When Cu2CrSe4 (I-42m, #121) is calculated with r²SCAN+rVV10, the Cu phonon band center is 160 cm-1, the Cr phonon band center is 313 cm-1 and the Se phonon band center is 157 cm-1.

We ran r2SCAN on GaAl2CrS6 (C2/c) and found that its Ga phonon band center is 142 cm-1, its Al phonon band center is 326 cm-1, its Cr phonon band center is 230 cm-1 and its S phonon band center is 260 cm-1.

When BaSi6ON8 (Imm2, #44) is calculated with r2SCAN, the Ba phonon band center is 74 cm-1, the Si phonon band center is 547 cm-1, the O phonon band center is 539 cm-1 and the N phonon band center is 653 cm-1.

We ran r2SCAN on MgPtAsO6 (P-31c, #163) and found that its Mg phonon band center is 264 cm-1, its Pt phonon band center is 210 cm-1, its As phonon band center is 266 cm-1 and its O phonon band center is 492 cm-1.

When Sr2Si2O5(OH)2·H2O (Fdd2, #43) is calculated with r2SCAN, the Sr phonon band center is 139 cm-1, the H phonon band center is 1634 cm-1, the Si phonon band center is 585 cm-1 and the O phonon band center is 461 cm-1.

We ran r2SCAN on LiCu2BP2O8(OH)2 (C2/c, #15) and found that its Li phonon band center is 309 cm-1, its Cu phonon band center is 199 cm-1, its H phonon band center is 1690 cm-1, its B phonon band center is 846 cm-1, its P phonon band center is 638 cm-1 and its O phonon band center is 529 cm-1.

We ran r²SCAN+U on MnGa2F6 (C2/c, #15) and found that its Mn phonon band center is 205 cm-1, its Ga phonon band center is 220 cm-1 and its F phonon band center is 280 cm-1.

When CaAg2F6 (P-1) is calculated with r²SCAN+rVV10, the Ag phonon band center is 142 cm-1, the Ca phonon band center is 217 cm-1 and the F phonon band center is 268 cm-1.